First-principles data

Formula & Space group & Case & Method & Result \\
\hline
Al₅PSb₄ (100) & I4̄ & film thickness 9.5 Å & GGA-PBEsol & mean nearest-neighbour distance 2.540 Å; slab thickness between the outermost nuclei 8.544 Å; closest atom–atom distance 2.379 Å \\
ZrAuGa (110) & Pnma & film thickness 6.9 Å & r²SCAN & mean nearest-neighbour distance 2.605 Å; slab thickness between the outermost nuclei 5.940 Å; closest atom–atom distance 2.511 Å \\
HfAlC₂ (110) & P4/mmm & film thickness 13.5 Å & r²SCAN & mean nearest-neighbour distance 2.197 Å; slab thickness between the outermost nuclei 11.35 Å; closest atom–atom distance 2.074 Å \\
Hf₂Co₂Au (100) & P4/mbm & film thickness 6.9 Å & r²SCAN & mean nearest-neighbour distance 2.554 Å; slab thickness between the outermost nuclei 5.426 Å; closest atom–atom distance 2.443 Å \\
MgHgTe₂ (110) & I4̄2d & film thickness 11.4 Å & HSE & mean nearest-neighbour distance 2.770 Å; slab thickness between the outermost nuclei 9.636 Å; closest atom–atom distance 2.732 Å \\
CaYAgS₃ (001) & P2₁/m & film thickness 8.8 Å & HSE & mean nearest-neighbour distance 2.634 Å; slab thickness between the outermost nuclei 6.498 Å; closest atom–atom distance 2.489 Å \\
WReO₆ & Amm2 & two-dimensional crystal, 1 monolayer & rev-vdW-DF2 & mean nearest-neighbour distance 1.817 Å; out-of-plane distance between the outermost atoms 6.323 Å; lattice parameter a 3.753 Å; unit-cell edge length b 3.784 Å \\
TaCrGaC (112̄0) & P3̄m1 & film thickness 6.0 Å & r²SCAN & mean nearest-neighbour distance 2.142 Å; slab thickness between the outermost nuclei 4.670 Å; closest atom–atom distance 1.918 Å \\
SrCuSeF (100) & P4/nmm & film thickness 8.0 Å & HSE & mean nearest-neighbour distance 2.390 Å; slab thickness between the outermost nuclei 7.024 Å; closest atom–atom distance 2.364 Å \\
Sc5AsTe5 & C2/m & (100) surface, 6.0 Å film & r²SCAN & mean nearest-neighbour distance 2.774 Å; slab thickness between the outermost nuclei 4.462 Å; closest atom–atom distance 2.616 Å \\
Ba₂Sr₂Zn & - & (001) slab, ~13 Å thick, indexed on the ordered crystal's axes, outermost Sr replaced by Ca & GGA-PBEsol & mean nearest-neighbour distance 3.702 Å; out-of-plane distance between the outermost atoms 9.616 Å; nearest-neighbor distance between a substituted site and the rest of the film 4.136 Å \\
IrCo₃Te₈ & C2/m & two-dimensional crystal, number of layers: 2 & r2SCAN+rVV10 & mean nearest-neighbour distance 2.544 Å; out-of-plane distance between the outermost atoms 8.427 Å; average layer spacing d_avg 5.565 Å \\
Hf₅Ru₄Ni (110) & P4/mmm & film thickness 4.5 Å & r²SCAN & mean nearest-neighbour distance 2.596 Å; slab thickness between the outermost nuclei 2.246 Å; closest atom–atom distance 2.530 Å \\
CuSbTe (010) & Pnma & film thickness 8.6 Å & GGA-PBEsol & mean nearest-neighbour distance 2.538 Å; slab thickness between the outermost nuclei 6.699 Å; closest atom–atom distance 2.512 Å \\
InSeO3F & P21/m & (010) surface, 10.2 Å film & HSE & mean nearest-neighbour distance 1.839 Å; slab thickness between the outermost nuclei 9.184 Å; closest atom–atom distance 1.660 Å \\
La4N2SSe2 & C2/m & (010) surface, 8.0 Å film & r²SCAN & mean nearest-neighbour distance 2.447 Å; slab thickness between the outermost nuclei 6.214 Å; closest atom–atom distance 2.038 Å \\
WCo₂Ni (100) & I4̄m2 & film thickness 3.5 Å & r²SCAN & mean nearest-neighbour distance 2.452 Å; slab thickness between the outermost nuclei 2.211 Å; closest atom–atom distance 2.396 Å \\
Cd₄HgSeTe₄ (010) & Cm & film thickness 6.8 Å & HSE & mean nearest-neighbour distance 2.723 Å; slab thickness between the outermost nuclei 5.076 Å; closest atom–atom distance 2.594 Å \\
CsBr₂ (110) & I4/mmm & film thickness 13.8 Å & HSE & mean nearest-neighbour distance 2.996 Å; slab thickness between the outermost nuclei 10.73 Å; closest atom–atom distance 2.404 Å \\
barium vanadium trisulfide (BaVS₃) & - & (110) slab, roughly 11 Å in thickness, outermost S sites occupied by Te & GGA-PBEsol & mean nearest-neighbour distance 2.471 Å; out-of-plane distance between the outermost atoms 10.47 Å; nearest-neighbor distance between a substituted site and the rest of the film 2.620 Å \\
CaFeCoC₂ (100) & I4̄m2 & film thickness 8.5 Å & r²SCAN & mean nearest-neighbour distance 2.041 Å; slab thickness between the outermost nuclei 6.842 Å; closest atom–atom distance 1.797 Å \\
scandium digermanide (ScGe₂) & Cmcm & (001) facet, film thickness 3.8 Å & r²SCAN & mean nearest-neighbour distance 2.626 Å; slab thickness between the outermost nuclei 2.144 Å; closest atom–atom distance 2.501 Å \\
Ga₅Ge (100) & Cmmm & film thickness 11.7 Å & r²SCAN & mean nearest-neighbour distance 2.746 Å; slab thickness between the outermost nuclei 9.738 Å; closest atom–atom distance 2.723 Å \\
Pb₇S₅Se₂ (110) & P1̄ & film thickness 8.2 Å & HSE & mean nearest-neighbour distance 2.734 Å; slab thickness between the outermost nuclei 7.623 Å; closest atom–atom distance 2.611 Å \\
Na₂Li₂SrP₂ (112̄0) & R3̄m & film thickness 4.4 Å & HSE & mean nearest-neighbour distance 2.586 Å; slab thickness between the outermost nuclei 2.537 Å; closest atom–atom distance 2.346 Å \\
CoNi₅ (101) & P4/mmm & film thickness 7.1 Å & r²SCAN & mean nearest-neighbour distance 2.368 Å; slab thickness between the outermost nuclei 6.156 Å; closest atom–atom distance 2.309 Å \\
Rb₂AgTaS₄ (010) & Fddd & film thickness 16.9 Å & HSE & mean nearest-neighbour distance 2.584 Å; slab thickness between the outermost nuclei 16.15 Å; closest atom–atom distance 2.269 Å \\
RuIn₃ & - & (100) slab, roughly 10 Å in thickness, outermost In sites occupied by Ga & GGA-PBEsol & mean nearest-neighbour distance 2.604 Å; out-of-plane distance between the outermost atoms 8.771 Å; nearest-neighbor distance between a substituted site and the rest of the film 2.458 Å \\
BiSb₂GaTe₆ & Cm & two-dimensional crystal, number of layers: 2 & HSE06+D3 & mean nearest-neighbour distance 2.819 Å; out-of-plane distance between the outermost atoms 18.51 Å; average layer spacing d_avg 10.66 Å \\
Sn2GeSiO8 & Imm2 & (010) surface, 9.7 Å film & HSE & mean nearest-neighbour distance 1.812 Å; slab thickness between the outermost nuclei 9.218 Å; closest atom–atom distance 1.716 Å \\
Na₂Li₂NpO₅ (010) & Cm & film thickness 6.7 Å & GGA-PBEsol & mean nearest-neighbour distance 2.053 Å; slab thickness between the outermost nuclei 4.692 Å; closest atom–atom distance 1.933 Å \\
Ti₂Mo₃ (100) & C2/m & film thickness 6.3 Å & r²SCAN & mean nearest-neighbour distance 2.578 Å; slab thickness between the outermost nuclei 4.766 Å; closest atom–atom distance 2.491 Å \\